Computed values

crystal	system	theory	remark	stable charge q (E$_F$ at the ML MoS$_2$ VBM) [e]	stable defect charge at E$_C$ − E$_F$ = 0 in 1L MoS$_2$ [e]
O_i near the a-HfO$_2$/1L-MoS$_2$ interface	0.1 Å into the monolayer MoS2 from interface 1, bonded to 1 S at charge 0, bonded to 1 H + 1 Hf at charge -2	HISS	one site in one model; shallow levels aren't counted; the defect moves or rebonds away from this site	0.00	-2